Simulation summary

Formula & System & Functional & Remark & VBM depth below vacuum [eV] \\
\hline
ordered Sn$_{0.5}$Ge$_{0.5}$Sb$_2$Te$_4$ & nanosheet & r²SCAN & doubtful & 5.24 \\
BiCl$_3$ & nanosheet, uniaxial strain of -0.8% in the sheet plane, transverse to the shortest primitive vector & DFT-LDA & - & 7.83 \\
BePTe$_3$ & nanosheet & GGA-PBE & - & 4.80 \\
LaScGeI₂ & two-dimensional structure, fixed LaYGeI₂ cell & GGA-PBEsol & doubtful & 4.80 \\
InSe & nanosheet, ΔL/L$_0$ = +1.6% along the in-plane direction orthogonal to a shortest lattice vector, other dimensions clamped & GGA-PBEsol & - & 5.96 \\
GeS & nanosheet, cell parameters taken from GeSe & DFT-LDA & - & 5.26 \\
HfSn$_2$SSe$_5$ & nanosheet, +0.5% uniaxial strain along the shortest lattice vector & HSE06@PBE & doubtful & 6.48 \\
GaS & nanosheet & PBE+D4 & - & 6.37 \\
Bi$_2$S$_3$ & nanosheet & GGA-PBEsol & - & 6.37 \\
WS$_2$ & nanosheet, +4.5% uniaxial strain along the shortest lattice vector & rSCAN & - & 5.86 \\
Mg$_2$GeBr$_6$ & nanosheet, cell parameters taken from Mg$_2$SnBr$_6$ & HSE06@PBE & - & 7.11 \\
InGaSSe & sheet & MS2 & doubtful & 6.25 \\
SnSe$_2$ & nanosheet, ΔL/L$_0$ = +2.4% along the in-plane direction orthogonal to a shortest lattice vector, other dimensions clamped & r²SCAN & - & 6.42 \\
BiSbTe$_3$ & nanosheet & HSE06@PBE & doubtful & 5.22 \\
CuF2 & sheet & r²SCAN & - & 8.07 \\
ordered MoS$_{0.5}$Se$_{1.5}$ & nanosheet, ε$_{xx}$ = +4%, other strain components zero, x ∥ shortest lattice vector & r²SCAN & doubtful & 5.51 \\
ZrSeTe & nanosheet & HSE & doubtful & 6.07 \\
MgSnS2 & sheet, +2% uniaxial strain along a shortest lattice vector & HSE06@PBE & doubtful & 6.61 \\
ordered GeS$_{0.5}$Se$_{0.5}$ & nanosheet & HSE06@PBE & doubtful: the step to a band edge, which was taken from another method's bands, may not hold here & 4.44 \\
ReNbS$_2$Te$_2$ & nanosheet, +2.4% in-plane biaxial strain & r²SCAN & doubtful & 4.40 \\
InTe & nanosheet, cell parameters taken from InSe & GGA-PBE & - & 4.99 \\
MoS$_3$ & nanosheet, ε$_{xx}$ = +1.5%, other strain components zero, x ∥ shortest lattice vector & GGA-PBE & doubtful: the cells may differ in a second way, such as a distortion that only some of them made, so their differences needn't come from the stated change & 6.49 \\
Sb$_2$Te$_3$ & nanosheet, -1.5% in-plane biaxial strain & GGA-PBE & - & 4.87 \\
HfSeTe & nanosheet & RPBE & - & 4.72 \\
ZrS$_2$ & nanosheet, +1.5% in-plane biaxial strain & r²SCAN & - & 6.89 \\
CdSeMoO6 & sheet & r²SCAN+rVV10 & - & 8.87 \\
TiSn2S6 & sheet & GGA-PBEsol & - & 6.37 \\
PbO & nanosheet, ΔL/L$_0$ = +3% along the in-plane direction orthogonal to a shortest lattice vector, other dimensions clamped & rSCAN & - & 4.73 \\
MoSeTe & nanosheet & GGA-PBEsol & doubtful & 4.84 \\
W2Mo2S7Se & sheet, +2% biaxial strain in its plane & HSE & doubtful & 5.97 \\
ordered W$_{0.5}$Mo$_{0.5}$S$_2$ & nanosheet, +0.75% in-plane biaxial strain & GGA-PBE & - & 5.78 \\
BiInSe$_2$Te & nanosheet & GGA-PBE & doubtful & 5.46 \\